Calculated properties

the reaction Ti(NH2)CpCl* → Ti(NH2)(Cp)* + Cl* on N/Ti-terminated TiN(100); rev-vdW-DF2; Ti-Cl bond length in the transition state (breaking bond) 3.48 Å; magnitude of the imaginary frequency at the transition state in the rigid-slab approximation 71 cm^-1; q_ads(TS), net Bader charge -0.42 e; ZPE correction to the forward barrier -0.03 eV